First-principles data

Q: What does GGA-PBEsol give for SnSi₂Ge (No. 8)?
A: The ΔH_f is 0.09 eV/atom.

Q: What does HSE give for AgZn₄ (No. 12)?
A: The electronic density of states near the Fermi level (within about 0.2 eV) is 0.241 states/eV per atom.

Q: What does TM give for V₃S₂Se₄ (No. 164)?
A: The electronic density of states near the Fermi level (within about 0.2 eV) is 0.460 states/eV per atom, the near-E_F spin polarization is 33.99 % and the max. atomic spin moment m_s is 1.049 μB.

Task: estimate the GGA-PBEsol result for Be₅Ti (No. 191).
Answer: lowest zone-centre optic mode frequency (negative when imaginary) 286.9 1/cm, e-ph resistivity at 300 K (I ∥ ab) 27.46 μΩ·cm, phonon contribution to the c-axis resistivity at 300 K 31.23 μΩ·cm, electron-phonon mass enhancement parameter λ 0.340 and average distance an electron travels between collisions at 300 K 7.875 nm